First-principles data

When Sn on Hf's site in monoclinic HfO2 in P21/c (charge +1, spin 1/2, about C1 symmetry, nucleus: O with 3 Hf at 2.04 to 2.20 Å, 2.65 Å from the atom with the most spin) is calculated with r2SCAN on HSE06 geometries (remark: in a test radical the isotropic part was over 25% off the all-electron value), the isotropic ¹⁷O hyperfine coupling a is -17.8 MHz and the axial ¹⁷O hyperfine coupling b (A∥ = a + 2b) is -17.3 MHz.
When P on Si's site next to interstitial F in α-quartz SiO2 in P3221 (charge +1, spin 1/2, about C1 symmetry, nucleus: O with 2 Si at 1.68 to 1.88 Å, with the most spin) is calculated with DFT-HSE06 (remark: HSE06, which gave the structure, may spread the hole too far), the isotropic ¹⁷O hyperfine coupling a is -55.8 MHz, the axial ¹⁷O hyperfine coupling b (A∥ = a + 2b) is -116 MHz, the quadrupole coupling eQVzz/h of ¹⁷O is -11.5 MHz, the field-gradient asymmetry η is 0.74, the net spin on the atom (in its Voronoi cell) is 0.740 electrons and the net s spin on the atom (in its PAW sphere) is 0.012 electrons.